First-principles data

Task: estimate the rev-vdW-DF2 result for the surface step Ru(acac)3* + H* → Ru(acac)2* + Hacac* on the ruthenium (10-11) surface (Hacac: acetylacetone (enol), acac: acetylacetonate) (remark: close to its periodic image, so may depend on the cell's size; the saddle is only one stage's, and another may be higher; the barrier may be far too high, as the path may not begin at the reactant's lowest pose; DFT didn't follow the whole path).
Answer: dTS(Ru-O), breaking bond 2.03 Å, transition-state O–H distance for the bond being formed 1.39 Å, ν‡ (magnitude of the imaginary frequency, fixed slab) 1206 cm-1 and ZPE(TS) − ZPE(reactant state) 0.01 eV